At the PET-MAD scaled to r²SCAN, in a cluster expansion on structures that the potential relaxed and DFT didn't level, Pd3SrZn2 in #191 (pair: Pd Zn) (remark: or higher) shows a temperature of full disorder by a learned potential's cluster expansion, scaled to DFT of 4000 K.
At the PET-OMATPES scaled to r²SCAN, in a cluster expansion on structures that the potential relaxed and DFT didn't level, CuNiSn2 in #194 (pair: Cu Ni) (remark: or higher) shows a temperature of full disorder by a learned potential's cluster expansion, scaled to DFT of 4000 K.